Simulation summary

| formula | symmetry | functional | remark | N(E) within ~0.2 eV of EF [states/eV per atom] |
|---|---|---|---|---|
| tetragonal LaZnAs2 | P4/nmm | HSE06 | doubtful | 0.240 |